{"compound": "SrZn₄Si₃", "space_group": "No. 123", "system": "neutral Si antisite on the Zn site (SiZn), 32-atom supercell", "method": "BEEF-vdW", "DOS within ~0.4 eV of EF [states/eV per atom]": 0.208}
{"compound": "Ti₅NbNi₆Ag₃", "space_group": "No. 8", "system": "close dopant pair", "method": "LDA", "DOS within ~0.4 eV of EF [states/eV per atom]": 0.897}
{"compound": "LaCoIn₅", "space_group": "No. 123", "system": "neutral La antisite on the In site (LaIn) (12-fold site), 28-atom supercell", "method": "HSE06", "DOS within ~0.4 eV of EF [states/eV per atom]": 0.417}
{"compound": "Au₄Cu₃In", "space_group": "No. 69", "method": "WC", "DOS within ~0.4 eV of EF [states/eV per atom]": 0.308}
{"compound": "HfPtSi₂", "space_group": "No. 31", "method": "r²SCAN", "DOS within ~0.4 eV of EF [states/eV per atom]": 0.316}
{"compound": "Ti₄ZnN₂", "space_group": "No. 63", "system": "neutral O interstitial (Oᵢ), 42-atom supercell", "method": "r2SCAN+D3(BJ)", "DOS within ~0.4 eV of EF [states/eV per atom]": 0.431}
{"compound": "YScFe₂CGe₂", "space_group": "No. 8", "system": "neutral Fe antisite on the C site (FeC), 28-atom supercell", "method": "r²SCAN", "DOS within ~0.4 eV of EF [states/eV per atom]": 0.548}
{"compound": "CaNbSi₂O₇", "space_group": "No. 5", "system": "neutral H interstitial (Hᵢ), 33-atom supercell", "method": "PBEsol", "DOS within ~0.4 eV of EF [states/eV per atom]": 0.509}